wurtzite GaN (P6₃mc, No. 186), Li–Li complex (Li_{Ga}–Liᵢ), charge 0, spin 1/2, about Cs symmetry, nucleus: Ga with 4 N at 1.94 to 1.95 Å, 4.37 Å from the atom with the most spin, mean of 2 alike
functional: DD-PBE0 on HSE06 geometries
quadrupole coupling eQVzz/h of ⁶⁹Ga: 3.97 MHz
net spin on the atom (in its Voronoi cell): 0.001 electrons